Calculated properties

crystal	symmetry	theory	result
K3Se6Sr2U	C2/m	r²SCAN+rVV10	b-axis electron effective mass 3.5 m_0; electron m* at 2° relative to the a axis 9.4 m_0; electron effective mass me* at 2° from the (001) normal 13 m_0
scandium aluminate (ScAlO3)	P2_1/m	DFT (r2SCAN)	effective mass of electrons 3.10 m_0